crystal & symmetry & method & result \\
\hline
Ag$_3$Ga$_8$Al$_2$ & No. 12 & r²SCAN & electrons per atom (filled shells, Al 3p) 1.9; band centre from the Fermi level (filled shells, Al 3p) -4.57 eV \\
AgCuF$_5$ & No. 2 & r²SCAN+U & electrons per atom (filled shells, Ag 4d) 9.0; band centre from the valence band top (filled shells, Ag 4d) -3.36 eV; electrons per atom (filled shells, Cu 3d) 9.0; band centre from the valence band top (filled shells, Cu 3d) -3.23 eV; electrons per atom (filled shells, F 2p) 5.6; band centre from the valence band top (filled shells, F 2p) -2.94 eV \\